crystal	case	theory	remark	C_Q(¹⁷O) [MHz]
low-density a-InGaZnO4 (ρ = 5.53 g/cm³)	O atom (bonded to 2 Ga and 1 Zn; 3.85 Å from the defect) at interstitial H (charge -1; as a hydroxyl; nearest metals Ga at 2.4 Å, In at 2.6 Å, In at 2.7 Å, Ga at 2.7 Å and Ga at 2.9 Å)	LAK on r2SCAN geometries	such values missed their lab check; a learned potential made the glass; metals trap two of the electrons, and in HSE06 such forms are almost never as stable as charge +1	5.70